First-principles data

r²SCAN+rVV10 predicts that alpha-zirconium phosphate (Zr(HPO4)2·H2O) has an average Bader volume of Zr of 9.9 Å³, an average Bader volume of H of 1.9 Å³, an average Bader volume of P of 2.8 Å³ and an average Bader volume of O of 16.5 Å³.

r²SCAN predicts that Ti2CrCo (P4/mmm) has an average Bader volume of Ti of 10.4 Å³, an average Bader volume of Cr of 16.1 Å³ and an average Bader volume of Co of 17.7 Å³.

r²SCAN predicts that Ca3Zn8In3 (Immm) has an average Bader volume of Ca of 14.5 Å³, an average Bader volume of Zn of 20.3 Å³ and an average Bader volume of In of 26.0 Å³.

r²SCAN+rVV10 gives Y8GeSi3Te4 (R-3m) an average Bader volume of Y of 16.5 Å³, an average Bader volume of Ge of 35.5 Å³, an average Bader volume of Si of 35.5 Å³ and an average Bader volume of Te of 40.6 Å³.